Calculated properties

compound & symmetry & system & functional & result \\
\hline
AlAuB$_4$ & P6/mmm & at 3 GPa & HSE06 & calculated band gap E$_g$ 0.00 eV \\
ZrFe$_5$B$_2$ & Immm & no spin & PBEsol & N(E) within ~0.2 eV of E$_F$ 1.587 states/eV per atom; energy relative to the ferromagnetically initialized state 170.2 meV per Fe atom \\
Pb3O4 & Pbam & +0.5% uniaxial strain along [100] & HSE06 & calculated smallest valence-to-conduction band gap at the same k-point 2.642 eV; directionally averaged hole effective mass (harmonic mean) 0.695 m_0 \\
Ru2SiGe & P-3m1 & - & PBEsol & mean atomic volume 13.0 Å^3/atom \\